Calculations on SiH3N(CH3)2* → N(CH3)2* + SiH3* on the Co/Si-terminated CoSi(100) surface with 20.5 preadsorbed Co atoms/nm² (slab cell with a surface area of 1.17 nm²) with optB88-vdW//rev-vdW-DF2 (remark: the same calculation in rev-vdW-DF2 missed its lab check on clean surfaces' barriers; only an estimate, as no saddle converged; a reactant or product has no intact minimum) yield an ETS − E(gas-phase reactant) of -1.72 eV and a transition-state energy relative to that on the clean surface, both referenced to the gas phase of -0.77 eV.
Calculations on dissociation of adsorbed Si3H8 into SiH3SiH2SiH2* and H* on the Ni/Si-terminated (111) surface of NiSi at a Cp precoverage of 1.9 nm⁻² (slab cell with a surface area of 1.54 nm²) with harmonic transition-state theory on RPBE//rev-vdW-DF2 (remark: getting through the layer probably has a higher barrier) yield a common logarithm of the rate constant of the back reaction in s⁻¹ per site, at 300 °C and unit coverages of -0.1 and a log10 of the reactive sticking probability at 300 °C, assuming no blocking by the layer of -10.2.
Calculations on a single H2O inserted into amorphous In-Ga-Zn oxide (1:4:1 cation ratio) as an intact molecule or an OH pair (mean over void-neighbouring sites, Fermi level at the conduction band minimum, with gaseous water as reference) with DFT-r2SCAN (remark: a learned potential made the glass; not checked against measurements, and a related check on crystals missed; without dispersion) yield an E_f at q = 0, two OH groups of -0.78 eV and a formation energy in the 0 charge state, molecule kept whole of -0.50 eV.
With DFT-HSE06, we obtain for near-interface C interstitial in nitrided SiO2/4H-SiC on the polar faces (0.6 Å into the amorphous SiO2 from interface 2, the C face, (000-1), of 4H-SiC against nitrided SiO2, bonded to 2 C at charge +2, bonded to 1 C + 3 Si at charge -2) (remark: one site in one model; the defect moves or rebonds away from this site) a total spin magnetization in charge state +1 of 1 μ_B, a d_min of the C atom (bond to Si, q = +1) of 1.839 Å, an IAO charge of the C atom, charge state +1 of -0.82 e and a Hirshfeld spin population of the most spin-polarized atom, C, charge state +1 of 0.61 μ_B.
With DFT-r2SCAN, we obtain for Ge/Ti co-substituted Pca2₁ ZrO2 (Ge on 3.12% of cation sites, Ti on 3.12% of cation sites) (zero stress, single Zr30GeTiO64 SQS, homogeneous polarization switching via Pbcm, O ions crossing the cation planes) (remark: not checked against measurements) a ferroelectric switching energy barrier of 145.7 meV per formula unit, a total energy change on polarization reversal with the dopant configuration frozen of 0.4 meV per formula unit and a spontaneous polarisation along c, taken as half the switched charge of 74.9 μC/cm2.
With HSE06 ΔSCF on r2SCAN geometries, we obtain for a Ga atom (neighbours O at 1.89, 1.96, 1.98 and 2.08 Å; H at 1.63 Å; nearest metal Ga at 2.96 Å; 1.63 Å from the defect) at an O vacancy with one H 3.9 Å away (charge -1; as H on metal; the missing O was bonded to 1 Ga and 3 Zn; the metals nearest to the vacant site are Zn at 1.5 Å, Zn at 1.6 Å, Zn at 1.8 Å, Zn at 2.0 Å and Zn at 3.3 Å) in amorphous gallium-zinc oxide (1:2 Ga:Zn) (remark: not checked against measurements; a learned potential made the glass; metals trap two of the electrons, and in HSE06 such forms are almost never as stable as charge +1; without the cell's charged background, about 0.2 eV higher per unit of positive charge) a Ga 2p XPS binding energy shift vs. the mean over Ga atoms in the defect-free film of 0.02 eV.
Calculations on Al3Sc thermal ALD with alternating ScCl3 and Al(C2H5)3 pulses, ScCl3 first, on Al3Sc(111) with mixed Al–Sc termination (doses: 10 Pa for 2 s then 100 Pa for 10 s, with 5 s purges) with a mean-field microkinetic model on optB88-vdW//rev-vdW-DF2 (worse than guessing on published processes) (remark: this model missed its lab check; no growth of Al3Sc, with solid C favoured; that may be false, as this functional puts deposition too far uphill; not yet steady; a gap in growth may be false, as a full layer can jam in the model) yield a net Al deposition per ALD cycle at 300 °C of 0.051 atoms/nm² and a net Sc deposition per ALD cycle at 300 °C of 0.00 atoms/nm².
Calculations on the reaction Si-O + NH3 → Si-NH2 + H-O of one molecule with one Si-O bond in vitreous HfSiO4 (typical-bond average, N = 3) with PBE0-D3(BJ) on r2SCAN+rVV10 geometries (remark: barely checked against measurements; a learned potential made the glass; probably about 0.2 eV too low, to judge by coupled cluster on molecules; the search is unsure in glasses with a metal; at some sites the attacked bond doesn't fully break; the search may have missed a lower form; at some sites a higher saddle may lie on the way) yield an ETS (vs. free gas + empty glass) of 1.53 eV.